Calculated properties

Task: estimate the B2GP-PLYP-D3(BJ)//ωB97X-D3(BJ) result for gaseous SnH(OH)3 (name: hydridotrihydroxotin) (remark: not checked against measurements).
Answer: VIE 11.15 eV, adiabatic ionisation energy 10.41 eV, adiabatic electron affinity 0.57 eV and VDE (anion) 2.10 eV